{"formula": "VFeP (vanadium iron phosphide)", "sg": "Pnma", "xc": "DFT-r2SCAN", "incompressibility [GPa]": 227}
{"formula": "CoNi₂O₂₄P₆V₃", "sg": "P1", "xc": "r2SCAN+U", "incompressibility [GPa]": 146}